First-principles data

CH₃CH(ads) → CH₂CH(ads) + H(ads) on the Cu(111) surface; harmonic transition-state theory on rev-vdW-DF2 (remark: this method missed its lab check on barriers); log10 of the rate constant of the forward reaction in s⁻¹ at 200 °C 5.1; log10 of the rate constant of the forward reaction in s⁻¹ at 300 °C 6.4; log10 of the rate constant of the forward reaction in s⁻¹ at 400 °C 7.3; 300 °C reverse rate constant per site at unit coverages, log10(k/s⁻¹) 7.0
amorphous Ga-Zn oxide (Ga:Zn = 1:5), H atom (neighbours Zn at 1.68 Å (which has 3 O), Zn at 2.01 Å (4 O), Zn at 2.16 Å (4 O); nearest O at 2.55 and 2.70 Å) at interstitial H (charge -1; as H on metal; nearest metals Zn at 1.7 Å, Zn at 2.0 Å, Zn at 2.2 Å, Zn at 3.0 Å and Ga at 3.2 Å); HSE06 on r2SCAN geometries (remark: such values missed their lab check, which had only other elements; a learned potential made the glass; usually not the lowest form at this charge); ²H quadrupole coupling constant C_Q 0.039 MHz; EFG tensor asymmetry 0.17
hydroxylated (0001) surface of hexagonal La₂O₃ with 10.0 OH groups per nm², surface O atom (bonded to 4 La; 2.4 Å below the surface's top heavy atom; one of 5 alike); PBEsol ΔSCF on r2SCAN+rVV10 geometries (remark: its lab check passed, but had no case like this; one of several forms of this termination; the surface is metastable, as it has a lower form; the substrate's O line converged slowly; a little less sure, as it converged slowly); XPS chemical shift of O 1s from the substrate component 0.08 eV
Ba-doped polar orthorhombic Hf₀.₅Zr₀.₅O₂ (Pca2₁) with Ba on 3.12% of cation sites and charge-compensating vacancies on 1.56% of O sites, (001) film at -3% biaxial strain, one quasi-random Zr16Hf15BaO63 cell, single domain, axis 1 the long one and 3 along the polarization as counted from fluorite; r2SCAN+rVV10 (remark: functionals disagree widely); clamped-ion piezoelectric constant e33 0.64 C/m2; internal-strain contribution to the piezoelectric constant e33 -1.33 C/m2
In-Zn-O in the amorphous phase (In:Zn at. ratio 1:1), O atom (bonded to 3 In; 3.80 Å from the defect) at an O vacancy holding one H (charge -1; as H on metal; the missing O was bonded to 2 In and 1 Zn; nearest metals In at 1.6 Å, In at 1.8 Å, Zn at 2.3 Å, In at 3.2 Å and In at 3.3 Å); r2SCAN (remark: not checked against measurements; a learned potential made the glass; the structure isn't a minimum in HSE06; it may ionize in a larger cell; metals trap two of the electrons, and in HSE06 such forms are almost never as stable as charge +1; without the cell's charged background, about 0.2 eV higher per unit of positive charge; with the core hole its sign may differ); initial-state O 1s core-level binding energy shift relative to the O average in the defect-free film -0.33 eV; initial-state O 1s core-level binding energy shift relative to the same atom in the defect-free structure -0.14 eV
the reaction cyclo[CCHCHCHCHCH]* → cyclo[CCCHCHCHCH]* + H* on Si-terminated TiSi(210) (axes b < c < a); harmonic transition-state theory on RPBE//rev-vdW-DF2; log10 of the rate constant of the forward reaction in s⁻¹ at 200 °C 4.6; log10 of the rate constant of the forward reaction in s⁻¹ at 300 °C 6.1; log10 of the rate constant of the forward reaction in s⁻¹ at 400 °C 7.2; 300 °C reverse rate constant per site at unit coverages, log10(k/s⁻¹) 8.9
water-solvated anion C₄H₅O₄⁻, singlet, protonated at carboxyl O; ligand, in any protonation state: succinate; B3LYP-D4/C-PCM with no outer waters; O–H distance for the bond involving the most positive hydrogen atom 0.976 Å; E_ZPE 242.4 kJ mol⁻¹
wurtzite ZnO with Mg on 66.7% of the cation sites, (0001) film at +2% biaxial strain, one quasi-random Mg32Zn16O48 cell, lowest unconstrained path found for polarization reversal in 48 formula units; PBEsol (remark: not checked against measurements; its saddle is one of uniform reversal); transition-state energy for polarization switching, relative to the initial polar state 37.6 meV per formula unit